Computed values

Formula; Symmetry; Theory; Remark; ΔE_mix vs. Cm In6P2As3Sb and Cm Al6P2As3Sb [meV per atom]
In2Al4P2As3Sb; No. 8; B3LYP; doubtful: it includes the strain energy of another functional's geometry; 11.04